Relaxed structures from a DFT study of S on Si's site next to interstitial Cl in Si (Fd-3m)

They can include metastable forms and reference structures, such as a clean host or a free molecule. Learned potentials proposed many of the starting structures, and made any amorphous part.

A periodic cell (ClSSi255, charge +1), relaxed in r2SCAN:
257
Lattice="-10.8885 10.8885 10.8885 10.8885 -10.8885 10.8885 10.8885 10.8885 -10.8885" pbc="T T T"
Si 10.916 8.198 -8.177
Si 9.575 6.856 -6.806
Si 8.168 8.184 -5.46
Si 5.47 5.498 -5.418
Si 9.562 4.103 -4.067
Si 6.822 6.845 -4.066
Si 12.258 6.796 -4.108
Si 9.516 9.54 -4.107
Si 6.771 12.258 -4.117
Si 4.133 4.229 -3.94
Si 13.603 5.392 -2.777
Si 10.862 8.143 -2.772
Si 8.112 10.885 -2.776
Si 5.47 2.752 -2.671
Si 8.166 5.447 -2.722
Si 5.428 8.184 -2.72
Si 5.437 13.615 -2.726
Si 2.712 5.529 -2.64
Si 4.089 1.371 -1.35
Si 12.258 4.062 -1.373
Si 14.987 6.72 -1.45
Si 9.52 6.801 -1.368
Si 6.781 9.54 -1.372
Si 12.215 9.494 -1.429
Si 4.074 12.256 -1.367
Si 9.44 12.267 -1.448
Si 9.575 1.363 -1.313
Si 6.822 4.103 -1.324
Si 4.082 6.86 -1.309
Si 13.561 8.019 -0.15
Si 10.739 10.839 -0.15
Si 10.917 -0.008 0.028
Si 2.713 2.726 0.001
Si 8.169 2.709 0.015
Si 13.617 2.713 -0.002
Si 5.428 5.45 0.015
Si 10.862 5.397 -0.027
Si 16.331 5.438 -0.006
Si 8.117 8.143 -0.026
Si 2.711 8.2 0.031
Si 5.432 10.898 -0.001
Si 2.716 13.622 -0.012
Si 8.158 13.612 -0.006
Si 12.215 6.741 1.325
Si 9.461 9.495 1.326
Si 1.352 1.366 1.359
Si 6.799 1.351 1.365
Si 12.264 1.36 1.375
Si 17.695 1.362 1.351
Si 4.07 4.081 1.366
Si 9.516 4.062 1.37
Si 14.974 4.076 1.354
Si 1.353 6.809 1.363
Si 6.781 6.797 1.37
Si -1.365 9.532 1.363
Si 4.079 9.547 1.377
Si 1.358 12.255 1.353
Si 6.796 12.255 1.355
Si 4.081 14.976 1.351
Si 1.362 17.696 1.353
Si 2.725 0.006 2.714
Si 8.165 -0.006 2.723
Si 13.613 -0.005 2.725
Si 19.054 0.004 2.713
Si -0.013 2.734 2.717
Si 5.424 2.705 2.719
Si 10.887 2.713 2.728
Si 16.333 2.72 2.716
Si 2.713 5.446 2.723
Si 8.112 5.393 2.715
Si 13.596 5.425 2.707
Si 10.739 8.019 2.67
Si -0.007 8.168 2.723
Si 5.432 8.168 2.729
Si -2.714 10.899 2.729
Si 2.714 10.896 2.726
Si 8.145 10.877 2.708
Si 0 13.614 2.713
Si 5.439 13.615 2.717
Si 2.723 16.334 2.713
Si -2.647 16.412 2.713
Si 12.097 9.377 3.989
Si 14.978 -4.069 4.09
Si 6.807 -1.369 4.081
Si 12.24 -1.36 4.085
Si 17.688 -1.354 4.07
Si 1.375 -1.344 4.079
Si -1.367 1.367 4.074
Si 4.074 1.355 4.083
Si 9.521 1.355 4.086
Si 14.963 1.364 4.075
Si 1.35 4.088 4.081
Si 6.771 4.052 4.089
Si 12.243 4.076 4.086
Si 9.44 6.721 4.098
Si -1.376 6.817 4.081
Si 4.074 6.803 4.087
Si 14.959 6.786 4.071
Si 1.358 9.522 4.085
Si 6.796 9.524 4.086
Si 4.083 12.245 4.075
Si 9.506 12.24 4.07
Si -1.351 12.259 4.09
Si 1.365 14.969 4.07
Si -3.952 15.107 4.132
Si 2.728 -2.721 5.432
Si 8.171 -2.73 5.44
Si 13.602 -2.718 5.445
Si -0.002 0.009 5.432
Si 5.445 -0.003 5.439
Si 16.313 0 5.425
Si -2.727 2.727 5.437
Si 2.716 2.726 5.439
Si 8.162 2.718 5.446
Si 13.605 2.72 5.445
Si 5.437 5.443 5.446
Si 10.882 5.438 5.443
Si 16.33 5.443 5.441
Si -0.011 5.452 5.44
Si -2.742 8.18 5.438
Si 8.158 8.164 5.443
Si 0 10.883 5.445
Si 5.439 10.886 5.445
Si 2.719 13.594 5.425
Si 8.163 13.611 5.441
Si 0.014 16.337 5.428
Si 10.876 -0.002 5.453
Si 2.716 8.157 5.453
Si -2.673 13.639 5.47
Si -5.276 10.95 5.611
Si 6.81 -4.084 6.799
Si 12.244 -4.079 6.808
Si 4.085 -1.365 6.795
Si 9.508 -1.361 6.818
Si 14.959 -1.354 6.8
Si 1.354 1.366 6.795
Si 6.8 1.357 6.806
Si 12.239 1.362 6.807
Si -1.365 4.091 6.799
Si 4.076 4.081 6.806
Si 9.523 4.08 6.81
Si 14.965 4.087 6.8
Si -4.09 6.811 6.799
Si 1.358 6.789 6.818
Si 6.799 6.805 6.81
Si 12.248 6.843 6.765
Si -1.361 9.526 6.807
Si 4.081 9.52 6.807
Si 9.563 9.53 6.765
Si 1.365 12.24 6.799
Si 6.807 12.246 6.8
Si 4.089 14.94 6.771
Si -3.951 12.301 6.938
Si 2.707 -0.012 8.145
Si 13.607 5.468 8.139
Si -5.452 8.18 8.147
Si 8.187 10.888 8.139
Si 8.167 -5.445 8.162
Si 5.443 -2.726 8.157
Si 10.877 -2.719 8.168
Si 8.138 0 8.187
Si 13.602 0.004 8.165
Si -0.007 2.723 8.158
Si 5.441 2.722 8.162
Si 10.878 2.72 8.171
Si -2.726 5.448 8.163
Si 2.718 5.42 8.187
Si 8.162 5.443 8.167
Si -0.001 8.159 8.167
Si 5.439 8.159 8.171
Si 10.895 8.176 8.154
Si -8.159 10.9 8.174
Si -2.647 10.883 8.242
Si 2.723 10.883 8.165
Si 0.014 13.597 8.168
Si 5.446 13.607 8.162
Si 6.81 -6.809 9.524
Si 12.244 -6.8 9.529
Si 9.516 -4.079 9.529
Si 12.242 -1.356 9.528
Si 4.07 1.352 9.505
Si 9.513 1.362 9.537
Si -4.089 4.091 9.524
Si 6.798 4.08 9.53
Si 12.246 4.099 9.509
Si -6.808 6.817 9.513
Si -1.36 6.797 9.529
Si 4.081 6.794 9.536
Si 9.529 6.81 9.516
Si -9.525 9.533 9.523
Si -4.082 9.526 9.528
Si 1.362 9.523 9.527
Si 6.818 9.527 9.508
Si 4.086 12.244 9.522
Si 6.765 -1.359 9.562
Si 1.359 4.046 9.562
Si 8.171 -8.168 10.878
Si 10.877 -5.44 10.889
Si 8.154 -2.713 10.895
Si 5.38 0.024 10.93
Si 10.881 0.004 10.887
Si 2.742 2.661 10.93
Si 8.146 2.719 10.899
Si 0.006 5.435 10.895
Si 5.437 5.427 10.899
Si 10.888 5.448 10.878
Si -5.449 5.452 10.878
Si -8.166 8.168 10.881
Si -2.722 8.159 10.888
Si 2.722 8.162 10.887
Si 8.167 8.169 10.878
Si -5.444 10.883 10.89
Si 5.453 10.886 10.876
Si 3.992 -1.51 12.097
Si 1.209 1.27 12.096
Si 9.508 -6.79 12.247
Si 6.765 -4.045 12.248
Si -1.326 4.046 12.249
Si 9.527 4.088 12.245
Si -4.071 6.789 12.247
Si 6.806 6.808 12.245
Si -6.804 9.522 12.247
Si 4.085 9.528 12.241
Si 9.527 9.531 12.242
Si 6.788 1.371 12.296
Si 4.09 4.068 12.296
Si 1.363 6.804 12.252
Si -1.361 9.523 12.251
S 1.857 -0.873 12.735
Si 8.138 -5.42 13.607
Si 5.38 -2.677 13.632
Si 0.044 2.661 13.631
Si -2.701 5.42 13.607
Si 2.73 5.455 13.619
Si -5.436 8.157 13.605
Si -0.001 8.162 13.611
Si 5.444 8.17 13.602
Si 5.612 2.892 13.669
Cl 3.314 0.668 14.28
Si 6.8 -6.801 14.965
Si 6.788 -1.312 14.979
Si -4.082 4.081 14.965
Si 1.41 4.068 14.982
Si -6.802 6.802 14.963
Si -1.352 6.794 14.97
Si 4.542 1.829 15.436
Si 2.742 -2.678 16.269
Si 0.044 0.024 16.268
Si -5.443 5.443 16.326
Si 0.011 5.428 16.326
Si 2.786 2.905 16.512
Si 4.091 -1.311 17.676
Si 1.41 1.374 17.675
Si -1.358 4.08 17.687
Si 0.011 2.719 19.035
Si -1.352 1.362 20.402
Si -0.001 0.003 21.77

A periodic cell (ClSSi255, charge +1), relaxed in HSE06:
257
Lattice="-10.8781 10.8781 10.8781 10.8781 -10.8781 10.8781 10.8781 10.8781 -10.8781" pbc="T T T"
Si 10.874 10.874 -10.874
Si 14.954 6.8 -6.793
Si 12.233 9.512 -6.799
Si 9.52 12.228 -6.805
Si 8.152 13.585 -5.456
Si 10.879 5.445 -5.431
Si 8.155 8.15 -5.44
Si 13.594 8.159 -5.434
Si 10.875 10.872 -5.442
Si 5.459 16.272 -5.415
Si 9.52 4.085 -4.079
Si 14.958 4.094 -4.063
Si 6.794 6.789 -4.083
Si 12.237 6.809 -4.068
Si 9.516 9.515 -4.081
Si 6.753 12.239 -4.125
Si 4.069 14.935 -4.069
Si 8.088 10.873 -2.791
Si 5.442 2.719 -2.713
Si 10.881 2.723 -2.719
Si 8.159 5.441 -2.718
Si 13.599 5.462 -2.694
Si 5.437 8.151 -2.722
Si 10.883 8.17 -2.702
Si 5.425 13.584 -2.722
Si 2.724 16.264 -2.666
Si 9.396 12.285 -1.483
Si 4.082 1.364 -1.352
Si 1.363 4.078 -1.362
Si 6.799 4.086 -1.356
Si 12.241 4.081 -1.358
Si 17.678 4.075 -1.366
Si 4.08 6.782 -1.374
Si 9.522 6.802 -1.356
Si 6.797 9.516 -1.364
Si 4.073 12.227 -1.356
Si 6.765 14.974 -1.377
Si 1.354 20.391 -1.351
Si 9.549 1.367 -1.328
Si 1.351 14.925 -1.328
Si 4.069 17.667 -1.337
Si 10.72 10.931 -0.153
Si 5.437 0.008 0.01
Si 10.894 -0.001 0.018
Si 2.721 2.723 0.004
Si 8.16 2.723 0.005
Si 13.599 2.716 -0.003
Si 19.038 2.715 -0.003
Si 0.003 5.438 -0.003
Si 5.446 5.445 0.003
Si 10.877 5.435 -0.001
Si 16.321 5.433 0.001
Si 2.722 8.149 -0.011
Si 8.174 8.169 0.004
Si 0.001 10.875 -0.003
Si 5.436 10.872 -0.003
Si 2.72 13.581 0.017
Si 8.112 13.622 -0.024
Si -0.005 16.315 0.005
Si 5.425 16.32 0.014
Si 2.711 19.036 0.011
Si 9.52 -1.353 1.37
Si 4.064 -1.346 1.362
Si 1.366 1.353 1.358
Si 6.801 1.365 1.366
Si 12.244 1.361 1.367
Si 17.679 1.353 1.355
Si -1.329 4.048 1.352
Si 4.086 4.083 1.36
Si 9.521 4.081 1.364
Si 14.96 4.071 1.355
Si 1.365 6.796 1.354
Si 6.81 6.809 1.36
Si 12.247 6.775 1.369
Si -1.355 9.515 1.355
Si 4.079 9.512 1.355
Si 9.53 9.562 1.353
Si 1.356 12.233 1.365
Si 6.787 12.246 1.352
Si -1.365 14.955 1.364
Si 4.073 14.954 1.37
Si 1.353 17.673 1.367
Si 5.411 -2.692 2.728
Si 10.875 -2.716 2.726
Si 2.715 0.004 2.725
Si 8.156 0.003 2.726
Si 13.593 -0.005 2.716
Si 19.035 -0.007 2.717
Si 0.016 2.702 2.721
Si 5.448 2.73 2.723
Si 10.874 2.716 2.724
Si 16.315 2.709 2.712
Si -2.67 5.388 2.724
Si 2.725 5.441 2.716
Si 13.609 5.419 2.733
Si 8.184 5.462 2.721
Si 0.008 8.16 2.711
Si 5.443 8.159 2.716
Si 10.936 8.199 2.694
Si -2.705 10.866 2.732
Si 2.725 10.886 2.712
Si 8.146 10.886 2.712
Si 0.001 13.601 2.722
Si 5.436 13.6 2.726
Si 2.716 16.318 2.726
Si -0.012 19.026 2.723
Si 9.516 -4.078 4.082
Si 6.796 -1.357 4.085
Si 12.233 -1.36 4.086
Si 17.675 -1.365 4.077
Si 4.085 1.364 4.079
Si 9.513 1.359 4.088
Si 14.942 1.357 4.065
Si 1.369 4.076 4.072
Si 6.816 4.094 4.079
Si 12.232 4.071 4.085
Si 17.683 4.059 4.068
Si 14.984 6.738 4.113
Si -1.341 6.791 4.068
Si 4.083 6.802 4.075
Si 9.555 6.835 4.08
Si -4.022 9.487 4.111
Si 1.36 9.54 4.058
Si 6.798 9.521 4.076
Si -1.355 12.243 4.083
Si 4.079 12.243 4.085
Si 1.358 14.961 4.087
Si -1.376 17.66 4.08
Si 12.32 9.373 4.225
Si 5.437 -5.436 5.447
Si 8.155 -2.719 5.448
Si 13.594 -2.724 5.439
Si 5.437 0.002 5.444
Si 10.866 -0.004 5.45
Si 16.289 -0.009 5.412
Si 2.725 2.723 5.435
Si 8.15 2.717 5.447
Si 13.589 2.709 5.44
Si 0.012 5.444 5.422
Si 5.448 5.443 5.435
Si 10.877 5.432 5.445
Si 2.728 8.196 5.401
Si 8.168 8.167 5.431
Si 0.008 10.887 5.437
Si 5.443 10.882 5.438
Si -2.717 13.598 5.441
Si 2.722 13.609 5.449
Si -2.677 8.136 5.462
Si 13.638 8.014 5.584
Si -5.299 10.828 5.584
Si 1.356 6.86 6.738
Si 6.794 -4.075 6.808
Si 12.237 -4.091 6.789
Si 4.074 -1.356 6.801
Si 9.502 -1.361 6.816
Si 14.954 -1.365 6.798
Si 1.35 1.369 6.786
Si 6.786 1.36 6.811
Si 12.231 1.353 6.803
Si -1.381 4.098 6.76
Si 4.082 4.085 6.793
Si 9.51 4.075 6.801
Si -4.077 6.794 6.804
Si 6.807 6.802 6.795
Si -1.341 9.53 6.807
Si 4.083 9.523 6.796
Si 9.555 9.518 6.763
Si 1.365 12.243 6.801
Si 6.81 12.238 6.789
Si 12.22 6.712 6.886
Si -6.772 9.485 6.86
Si -3.998 12.253 6.881
Si 13.599 -5.464 8.136
Si 2.709 0.011 8.148
Si -0.027 2.749 8.106
Si 2.73 5.534 8.064
Si 8.184 10.877 8.136
Si 10.877 -8.158 8.163
Si 8.159 -5.44 8.156
Si 5.429 -2.71 8.169
Si 10.879 -2.727 8.153
Si 8.133 -0.001 8.184
Si 13.594 -0.007 8.158
Si 5.424 2.716 8.175
Si 10.873 2.715 8.161
Si -2.722 5.441 8.156
Si 8.154 5.437 8.161
Si -5.419 8.135 8.204
Si 0.012 8.176 8.153
Si 5.448 8.163 8.155
Si 10.877 8.153 8.166
Si -8.148 10.865 8.179
Si -2.67 10.874 8.21
Si 2.725 10.882 8.157
Si 5.446 13.595 8.153
Si 1.305 4.24 9.357
Si 9.52 -4.079 9.512
Si 12.237 -1.368 9.515
Si 1.352 -1.314 9.534
Si 4.024 1.377 9.534
Si 9.513 1.355 9.521
Si 6.792 4.076 9.522
Si -1.381 6.838 9.5
Si 4.082 6.805 9.512
Si 9.51 6.797 9.523
Si -4.073 9.53 9.539
Si 1.369 9.525 9.521
Si 6.816 9.519 9.504
Si 4.086 12.238 9.515
Si 9.521 12.233 9.517
Si 4.078 -4.043 9.557
Si 6.758 -1.355 9.557
Si 2.646 2.921 10.677
Si -0.027 5.491 10.849
Si 2.695 -2.679 10.94
Si 8.161 -2.722 10.878
Si 5.388 0.026 10.94
Si 8.158 2.719 10.879
Si 5.424 5.423 10.882
Si -2.726 8.176 10.891
Si 2.725 8.163 10.875
Si 8.15 8.151 10.881
Si 5.448 10.875 10.867
Si 0.915 1.825 11.772
Si 6.881 -4.162 12.222
Si 6.815 1.35 12.248
Si 4.024 4.064 12.221
Si -1.482 4.203 12.191
Si -4.125 6.845 12.237
Si 1.35 6.812 12.229
Si 6.786 6.787 12.238
Si 4.085 9.519 12.234
Si 9.513 9.51 12.238
Si 4.22 -1.506 12.334
Cl 2.27 0.737 12.859
Si -0.157 2.873 13.545
Si 5.579 -2.864 13.648
Si 5.388 2.658 13.572
Si 2.709 5.45 13.587
Si 8.133 5.414 13.599
Si -2.79 5.511 13.603
Si 5.437 8.154 13.596
S 3.562 -0.878 14.476
Si -1.349 1.367 14.914
Si 1.352 4.064 14.912
Si 6.758 4.04 14.953
Si -4.081 4.083 14.959
Si 4.074 6.797 14.954
Si 4.22 1.264 15.104
Si 0.058 0.026 16.277
Si -2.704 2.716 16.307
Si 2.695 2.657 16.276
Si 0.005 5.422 16.306
Si 5.429 5.429 16.308
Si 4.078 4.041 17.641
Si 1.369 1.35 17.701
Si -1.356 4.076 17.674

A periodic cell (ClSSi255, net moment 1 μB), relaxed in r2SCAN:
257
Lattice="-10.8885 10.8885 10.8885 10.8885 -10.8885 10.8885 10.8885 10.8885 -10.8885" pbc="T T T"
Si 10.886 10.886 -10.888
Si 12.247 9.521 -6.805
Si 9.531 12.238 -6.811
Si 6.815 14.951 -6.815
Si 8.162 13.597 -5.461
Si 10.89 5.45 -5.437
Si 8.163 8.157 -5.446
Si 10.887 10.881 -5.446
Si 5.465 16.288 -5.423
Si 9.528 4.088 -4.084
Si 14.971 4.096 -4.069
Si 6.799 6.794 -4.089
Si 12.248 6.814 -4.073
Si 9.524 9.522 -4.086
Si 6.756 12.249 -4.133
Si 4.073 14.951 -4.074
Si 8.089 10.88 -2.8
Si 5.447 2.722 -2.721
Si 10.892 2.726 -2.721
Si 8.168 5.447 -2.721
Si 13.613 5.464 -2.7
Si 5.442 8.157 -2.725
Si 10.895 8.179 -2.705
Si 5.428 13.597 -2.726
Si 2.726 16.281 -2.67
Si 9.394 12.296 -1.495
Si 4.086 1.365 -1.358
Si 14.979 1.363 -1.364
Si 1.364 4.082 -1.365
Si 6.804 4.088 -1.36
Si 12.252 4.087 -1.359
Si 4.082 6.791 -1.373
Si 9.532 6.81 -1.357
Si 6.803 9.523 -1.365
Si 4.077 12.239 -1.357
Si 6.769 14.989 -1.378
Si 1.357 20.413 -1.358
Si 9.559 1.368 -1.329
Si 1.354 14.94 -1.329
Si 4.073 17.684 -1.34
Si 10.719 10.945 -0.169
Si 5.442 0.009 0.008
Si 10.907 0 0.018
Si 2.725 2.725 0.001
Si 8.168 2.727 0.004
Si 13.613 2.721 -0.002
Si 19.056 2.719 -0.004
Si 0.004 5.443 -0.004
Si 10.89 5.443 0.002
Si 5.452 5.45 0.002
Si 2.725 8.159 -0.009
Si 8.184 8.179 0.007
Si 0.001 10.886 -0.002
Si 5.442 10.881 -0.002
Si 2.723 13.593 0.018
Si 8.118 13.637 -0.026
Si -0.004 16.331 0.004
Si 5.428 16.337 0.014
Si 2.714 19.057 0.008
Si 9.546 9.572 1.35
Si 9.532 -1.355 1.372
Si 4.067 -1.345 1.362
Si 1.368 1.354 1.358
Si 6.808 1.366 1.366
Si 12.256 1.364 1.368
Si 17.696 1.356 1.356
Si -1.329 4.051 1.354
Si 4.09 4.086 1.359
Si 9.529 4.087 1.364
Si 14.974 4.08 1.357
Si 1.366 6.803 1.356
Si 6.816 6.814 1.36
Si 12.256 6.794 1.367
Si -1.358 9.525 1.357
Si 4.083 9.522 1.358
Si 1.358 12.243 1.368
Si 6.795 12.257 1.354
Si -1.365 14.97 1.364
Si 4.077 14.968 1.372
Si 1.356 17.691 1.366
Si 5.414 -2.692 2.731
Si 10.887 -2.72 2.729
Si 2.717 0.005 2.727
Si 8.165 0.004 2.729
Si 13.606 -0.005 2.717
Si 19.054 -0.006 2.718
Si 0.018 2.704 2.723
Si 5.452 2.731 2.725
Si 10.886 2.721 2.725
Si 16.331 2.715 2.714
Si -2.67 5.393 2.726
Si 2.729 5.446 2.718
Si 13.621 5.433 2.733
Si 8.189 5.464 2.724
Si 0.007 8.169 2.714
Si 5.451 8.168 2.719
Si 10.948 8.212 2.705
Si -2.712 10.878 2.733
Si 2.727 10.894 2.717
Si 8.161 10.897 2.713
Si 0.001 13.613 2.725
Si 5.442 13.612 2.729
Si 2.718 16.334 2.729
Si -0.009 19.047 2.725
Si 4.079 -4.081 4.089
Si 9.524 -4.081 4.088
Si 6.803 -1.357 4.089
Si 12.247 -1.361 4.089
Si 17.692 -1.367 4.079
Si 4.089 1.364 4.083
Si 9.525 1.363 4.09
Si 14.955 1.36 4.067
Si 1.372 4.079 4.077
Si 6.82 4.096 4.082
Si 12.246 4.08 4.086
Si 15.005 6.749 4.117
Si -1.34 6.796 4.073
Si 4.089 6.808 4.079
Si 9.566 6.843 4.076
Si -4.027 9.494 4.117
Si 1.362 9.544 4.067
Si 6.809 9.532 4.079
Si -1.358 12.253 4.086
Si 4.083 12.253 4.089
Si 1.359 14.974 4.09
Si -1.374 17.679 4.082
Si 12.317 9.371 4.239
Si 13.608 -2.728 5.443
Si 16.302 -0.009 5.414
Si 2.729 2.724 5.442
Si 13.602 2.715 5.442
Si 0.013 5.448 5.428
Si 5.453 5.448 5.442
Si 10.889 5.443 5.447
Si 2.731 8.198 5.413
Si 8.181 8.176 5.434
Si 0.007 10.897 5.442
Si 5.451 10.891 5.443
Si -2.721 13.61 5.447
Si 5.442 -5.441 5.453
Si 2.719 -2.721 5.45
Si 8.163 -2.72 5.453
Si 5.443 0.003 5.451
Si 10.879 -0.003 5.452
Si 8.16 2.721 5.452
Si -2.677 8.145 5.466
Si 2.725 13.62 5.452
Si 13.656 8.027 5.584
Si -5.305 10.843 5.584
Si 6.799 -4.077 6.817
Si 12.248 -4.094 6.797
Si 4.079 -1.357 6.809
Si 9.515 -1.36 6.82
Si 14.967 -1.367 6.803
Si 1.354 1.368 6.795
Si 6.796 1.362 6.816
Si 12.244 1.356 6.808
Si -1.379 4.101 6.769
Si 4.088 4.087 6.803
Si 9.522 4.082 6.804
Si -4.079 6.801 6.809
Si 6.817 6.811 6.799
Si 1.361 6.856 6.754
Si -1.34 9.538 6.815
Si 4.089 9.532 6.803
Si 9.565 9.535 6.768
Si 1.366 12.255 6.808
Si 6.816 12.251 6.797
Si 12.238 6.725 6.886
Si -6.772 9.494 6.862
Si -4.003 12.261 6.886
Si 13.613 -5.466 8.147
Si -0.026 2.749 8.118
Si 2.731 5.524 8.087
Si 8.189 10.886 8.147
Si 10.89 -8.168 8.167
Si 8.168 -5.445 8.164
Si 5.434 -2.712 8.181
Si 10.89 -2.729 8.16
Si 2.713 0.009 8.161
Si 8.147 -0.002 8.188
Si 13.607 -0.006 8.165
Si 5.432 2.715 8.184
Si 10.884 2.719 8.168
Si -2.724 5.447 8.164
Si 8.164 5.443 8.168
Si -5.423 8.145 8.211
Si 0.013 8.183 8.162
Si 5.453 8.168 8.163
Si 10.889 8.164 8.168
Si -8.156 10.878 8.177
Si -2.67 10.885 8.218
Si 2.729 10.892 8.165
Si 5.452 13.609 8.16
Si 1.314 4.219 9.391
Si 6.804 -6.806 9.522
Si 9.528 -4.082 9.522
Si 12.248 -1.368 9.525
Si 1.35 -1.317 9.546
Si 4.038 1.373 9.546
Si 9.524 1.359 9.529
Si 6.8 4.079 9.532
Si -1.379 6.841 9.51
Si 4.088 6.808 9.523
Si 9.522 6.806 9.528
Si -4.074 9.538 9.548
Si 1.372 9.533 9.532
Si 6.82 9.529 9.515
Si 4.076 -4.046 9.565
Si 6.768 -1.353 9.566
Si 2.665 2.894 10.716
Si 5.447 -5.446 10.889
Si 2.705 -2.677 10.948
Si 8.168 -2.724 10.889
Si 5.399 0.017 10.948
Si 8.167 2.72 10.89
Si 5.432 5.427 10.895
Si -0.026 5.493 10.862
Si -2.726 8.183 10.902
Si 2.729 8.168 10.887
Si 8.16 8.159 10.89
Si 5.452 10.886 10.879
Si 0.894 1.83 11.781
Si 6.886 -4.164 12.238
Si 4.038 4.065 12.238
Si -1.494 4.217 12.203
Si 1.354 6.815 12.242
Si 6.796 6.795 12.248
Si -4.133 6.855 12.25
Si 4.089 9.528 12.247
Si 9.525 9.52 12.248
Si 4.24 -1.518 12.317
Si 6.816 1.355 12.256
Cl 2.087 0.654 12.955
Si 5.399 2.663 13.593
Si -0.169 2.891 13.555
Si 2.713 5.45 13.602
Si 8.147 5.422 13.613
Si -2.8 5.522 13.619
Si 5.443 8.16 13.608
Si 5.584 -2.862 13.656
S 3.573 -0.854 14.464
Si -1.343 1.372 14.927
Si 1.35 4.065 14.927
Si 6.768 4.045 14.964
Si -4.086 4.087 14.976
Si 4.079 6.802 14.967
Si 4.239 1.294 15.129
Si 0.059 0.018 16.288
Si -2.705 2.716 16.32
Si 2.705 2.663 16.288
Si 0.007 5.427 16.32
Si 5.434 5.429 16.323
Si 1.367 1.355 17.705
Si 4.076 4.045 17.657
Si -1.356 4.079 17.689
Si -1.359 1.359 20.412
